DFT results

Al6N3P2As [Pmm2, orthorhombic] (under 8 GPa) was studied in DFT-r2SCAN, where its lattice parameter along the a axis equals 3.062 Å, its cell length b equals 4.648 Å, its c equals 9.899 Å, its density ρ equals 4.016 g cm⁻³, its nearest-neighbor distance averaged over all atoms equals 2.115 Å and its shortest Al nearest-neighbour distance equals 1.952 Å.

stannite Cu2HgGeS4 [I-42m, tetragonal] ((110) biaxial strain, ε = -1%) was studied in HISS, where its computed energy gap equals 1.64 eV. Experiment gives unstrained Cu2HgGeS4 (high-temperature orthorhombic, Pmn21) a band gap of 1.6 eV.

Within DFT-r2SCAN, Ti3MoRu2 [P4/mmm] is found to have a bulk modulus K of 212 GPa.

Within DFT-PBEsol, K2In2S3Te [C2, monoclinic] ((010) plane strained biaxially by +2%, remaining dimensions unchanged) is found to have an E(ε) − E(0) of 3.751 meV per atom and a mean in-plane stress σ_∥ (positive = tensile) of 0.967 GPa.

LaLu2TaO7 [Cmcm] (+1.5% biaxial strain in the (001) plane, other dimensions held) was studied in DFT-HSE06, where its photon energy at which the absorption coefficient reaches 10 μm⁻¹ equals 5.849 eV, its spectral reflectance at 589 nm equals 11.73 %, its index of refraction n for 589 nm light equals 2.042, its extinction coefficient at 589 nm equals 0.000, its index of refraction n for 193 nm light equals 2.805 and its extinction coefficient at 193 nm equals 0.638.

Within AM05, Mg2InAl2 [P2/m, monoclinic] (remark: doubtful) is found to have a DOS near E_F (about ±0.2 eV) of 0.377 states/eV per atom.

CsCl-type CaCd was studied in rVV10 (remark: doubtful: it includes the strain energy of another functional's geometry), where its E_f equals -0.40 eV atom⁻¹.

Hg3SnTe3S [Cm, monoclinic] was studied in PET-OMAD-S (machine-learned potential), where its E_f equals -0.14 eV atom⁻¹.